## Mg$_6$Ca$_3$Sb$_2$PAs$_3$ (space group P31m)
sX-LDA results
CBM effective mass: 0.33 m_0

## ilmenite-type zinc metastannate (space group R$\bar{3}$), -3% uniaxial strain along [0001]
DFT-PBEsol results
CBM effective mass: 0.19 m_0

## PdNiPt$_2$O$_8$ (space group P$\bar{1}$)
rVV10 results
remark: doubtful
CBM effective mass: 1.79 m_0

## CuBSSe (space group Cc)
DFT (LDA) results
CBM effective mass: 0.42 m_0

## AlHgNO (space group Pmma)
DFT-r2SCAN results
CBM effective mass: 0.58 m_0

## Rb$_2$TeCl$_4$Br$_2$ (space group I4/mmm), on the lattice of Cs2TeCl4Br2
DFT-r2SCAN results
CBM effective mass: 0.59 m_0

## Ba3Zr2O7 (space group Immm), on the lattice of Ba3Ti2O7
DFT-r2SCAN results
CBM effective mass: 0.50 m_0

## Cd3HgZn4Se8 (space group R3m), at 3 GPa
DFT-PBEsol results
remark: doubtful: the gap is so narrow that the bands may be inverted
CBM effective mass: 0.04 m_0

## lanthanum lutetium oxide (space group P3m1), +1.6% biaxial strain in the (11-20) plane
DFT-r2SCAN results
remark: doubtful
CBM effective mass: 1.56 m_0

## Cd$_2$MgTe$_3$ (space group Cc), -0.5% uniaxial strain along [010]
DFT (LDA) results
CBM effective mass: 0.09 m_0

## VNbCaO$_6$ (space group Cm)
DFT-PBEsol results
remark: doubtful
CBM effective mass: 2.49 m_0

## Zn$_2$PN$_3$ (space group Cmce)
optPBE-vdW results
CBM effective mass: 0.30 m_0

## Sr2CN2F2 (space group P-3m1)
DFT-HSE06 results
CBM effective mass: 0.61 m_0

## LuCsTe$_2$ (space group P6$_3$/mmc)
DFT-r2SCAN results
CBM effective mass: 0.44 m_0

## Ba2SnTeS6 (space group Pmn21)
DFT-r2SCAN results
CBM effective mass: 0.62 m_0

## pyrite-type platinum pernitride, +0.8% biaxial strain in the (001) plane
r2SCAN+D3(BJ)+SOC results
CBM effective mass: 0.41 m_0

## zirconium titanate (space group Pmmm), +1.2% uniaxial strain along [010]
rSCAN results
remark: doubtful
CBM effective mass: 0.95 m_0

## ZnScCsF$_6$ (space group P312)
DFT-r2SCAN results
CBM effective mass: 0.71 m_0

## BiSbOTe$_2$ (space group Cmc2$_1$)
DFT-r2SCAN results
CBM effective mass: 0.18 m_0

## BiYTl$_2$S$_4$ (space group P2/m)
DFT-r2SCAN results
CBM effective mass: 0.25 m_0

## TiGe$_2$SiO$_8$ (space group Cmmm)
DFT-PBEsol results
CBM effective mass: 1.25 m_0

## Al$_5$NPAs$_3$ (space group Imm2)
DFT-r2SCAN results
CBM effective mass: 0.25 m_0

## C$_8$H$_{20}$Cl$_4$Se$_2$Sn (space group P2$_1$/c), at 2 GPa
rVV10 results
CBM effective mass: 1.71 m_0

## Zn$_2$HgCdTe$_4$ (space group Pm)
DFT-HSE06 results
CBM effective mass: 0.09 m_0

## Cd$_4$Te$_3$Se (space group P$\bar{4}$3m), +0.8% biaxial strain in the (001) plane
DFT-PBEsol results
CBM effective mass: 0.05 m_0

## GaCsSe$_3$ (space group Cc), +3% shear strain between [100] and [010]
DFT-r2SCAN results
remark: doubtful
CBM effective mass: 0.98 m_0

## C$_4$H$_{12}$Sn (space group Pnma)
rVV10 results
CBM effective mass: 0.53 m_0

## La$_2$PbO$_4$ (space group Cmcm)
PBEsol+D3 results
CBM effective mass: 0.63 m_0

## C$_4$H$_8$N$_2$O$_2$Se (space group P$\bar{1}$), +1.5% uniaxial strain along [010]
HSE06+D3 results
remark: doubtful: the differences between the cells may be largely numerical noise or rounding
CBM effective mass: 3.20 m_0

## Rb3CoH6 (space group Fm-3m)
DFT-PBEsol results
CBM effective mass: 0.69 m_0

## Y$_2$Mg$_2$O$_5$ (space group P6$_3$/mmc), on the lattice of Mg2Sc2O5
vdW-DF2 results
CBM effective mass: 0.57 m_0

## SnZrO3 (space group P4mm), +1% uniaxial strain along [110]
DFT-r2SCAN results
CBM effective mass: 0.34 m_0